{"compound": "an extra Ag atom in amorphous Zr41Si11N48", "system": "relaxed from the largest voids, mean over sites", "method": "RPBE on r2SCAN geometries", "remark": "the same calculation in r2SCAN missed its lab check; a learned potential made the glass; single hops understate the barrier to diffusion", "smallest single-jump activation barrier [eV]": 0.85, "saddle-point energy of the lowest-barrier hop relative to bulk Ag [eV]": 2.10}
{"compound": "interstitial H near the interface of Si2N2O on Si(001)", "system": "1.3 Å into the Si from interface 2, bonded to 2 Si at charge +1, bonded to 1 Si at charge -1", "method": "TASK", "remark": "one site in one model; the same calculation in HSE06 missed its lab check", "ε(+1/-1) − E_VBM, Si [eV]": 0.45}
{"compound": "H transport along the Σ9 (114) symmetric [1-10]-tilt grain boundary in face-centered cubic Ir", "method": "GGA-PBEsol", "remark": "the same calculation in r2SCAN missed its lab check", "segregation energy from the Ir lattice interior, most stable bulk site as reference (negative = stable segregation) [eV]": -0.77}
{"compound": "B_Si point defect near the SiO2/Si(001) interface", "system": "0.6 Å into the Si from interface 1", "method": "r²SCAN", "remark": "one site in one model; shallow levels aren't counted", "charge state of lowest formation energy with EF at the silicon valence band edge [e]": 0.00, "stable defect charge at the n-type limit of the Si gap (EF = E_CBM) [e]": -1}
{"compound": "monoclinic hafnium oxide", "system": "S_O–Sr_Hf pair, charge +1, spin 1/2, on the O site with 3 Hf at a mean 2.08 Å, about C1 symmetry, nucleus: O with 1 S at 1.66 Å, 2 Hf at 2.19 to 2.25 Å and 1 Sr at 2.46 Å, 1.66 Å from the atom with the most spin", "method": "r2SCAN on HSE06 geometries", "remark": "this charge is never the stable one", "oxygen-17 quadrupole coupling constant (QCC) [MHz]": -7.94, "∫(ρ↑ − ρ↓) dV over the atom's Voronoi cell [electrons]": 0.138}
{"compound": "amorphous Ga2O3 (a-Ga2O3)", "system": "O atom (bonded to 4 Ga; 3.72 Å from the defect) at interstitial H (charge +1; as a hydroxyl; nearest metals Ga at 2.5 Å, Ga at 2.5 Å, Ga at 2.6 Å, Ga at 2.8 Å and Ga at 2.8 Å)", "method": "HSE06 on r2SCAN geometries", "remark": "such values missed their lab check; a learned potential made the glass", "¹⁷O quadrupole coupling C_Q (eQV_zz/h) [MHz]": -3.39}
{"compound": "SiH3N(CH3)2 adsorbed on Ru/Si-terminated CsCl-type RuSi(110) precovered with 3.1 PF3 per nm²", "system": "0.97 nm² cell", "method": "RPBE//rev-vdW-DF2", "remark": "the same calculation in rev-vdW-DF2 missed its lab check on clean surfaces; it may split as it lands", "change in adsorption energy relative to the clean surface (positive = weaker binding) [eV]": 0.72}
{"compound": "ZnSe (F-43m) at 6.25% Cl occupancy of the Se site (1.4×10²¹ Cl atoms per cm³)", "system": "periodic array of neutral dopants, at the undoped r2SCAN lattice, no spin-orbit coupling", "method": "LAK on r2SCAN geometries", "remark": "not checked against measurements", "free electrons per dopant": 1}
{"compound": "Ru(acac)2(CO)2* → Ru(acac)2(CO)* + CO* on B-modified Ru(0001) (B coverage 23.9 nm⁻²)", "system": "1.59 nm² cell, acac: acetylacetonate", "method": "optB88-vdW//rev-vdW-DF2", "remark": "the same calculation in rev-vdW-DF2 missed its lab check on clean surfaces' barriers; the barrier may be too high, as the path starts above the reactants' lowest state; the saddle has no imaginary mode on a rigid slab; the surface itself rearranges; the search may have missed a lower arrangement of the layer", "transition-state energy referenced to the vapour-phase reactant [eV]": -0.98, "change in transition-state energy from the clean surface, with both energies relative to the gas [eV]": 1.76}
{"compound": "aqueous SiF3-Ge(SiH3)3 + HF reaction (Si–Ge cleavage, SiGe cluster model)", "system": "3 further explicit waters, etchant at 1 mol/L, associative path", "method": "ωB97M-V/C-PCM//B3LYP-D4", "remark": "this method missed its lab check; in ωB97M-V/SMD it lies below a neighboring minimum, so is no barrier from that side", "Gibbs free energy of the first transition state (Si-F bond formation and H transfer) relative to the separated reactants at 25 °C [kJ/mol]": 35.7, "G_rel of TS3 (Si–O formation + H transfer, 25 °C, zero at isolated reactants) [kJ/mol]": 67.6}
{"compound": "reaction AlH3(N(CH3)3)* → AlH2(N(CH3)3)* + H* on Al/Ir-terminated IrAl(110) precovered with 2.9 CH2CHCH2 per nm²", "system": "1.02 nm² cell", "method": "harmonic transition-state theory on r2SCAN+rVV10//rev-vdW-DF2", "remark": "the same calculation in rev-vdW-DF2 missed its lab check on clean surfaces' barriers; a bond is so stretched that an adsorbate may be little more than its pieces; only an estimate, as no saddle converged; may be too fast, as any rise to the separated fragments isn't counted", "log10 of the rate constant of the forward reaction in s⁻¹ at 200 °C": 8.3, "log10 of the rate constant of the forward reaction in s⁻¹ at 300 °C": 9.2, "log10 of the rate constant of the forward reaction in s⁻¹ at 400 °C": 9.7}
{"compound": "otherwise clean 2×1 surface of fully strained Si0.5Ge0.5(001) on Si, in-plane strain −2.0%", "system": "reaction SiH2Cl* → SiH2* + Cl* (decomposition of an adsorbed fragment; the group's Cl moves to a surface Si atom that is three or more bonds from its site, and its Si atom bonds to a surface Si atom that is two bonds from its site) at the two atoms of one dimer (Si-SiH2Cl and Si-Cl), 2.36 nm² cell", "method": "r2SCAN+rVV10", "remark": "one random arrangement of the alloy; the reference surface relaxed to a lower form", "TS distance between the Cl and Si atoms that become bonded [Å]": 2.33, "d(Si–Si) at the TS (bond formed) [Å]": 3.05, "R(Si-Cl) in the transition-state geometry, bond broken [Å]": 2.46, "lower bound on the magnitude of the imaginary frequency at the transition state [cm-1]": 163}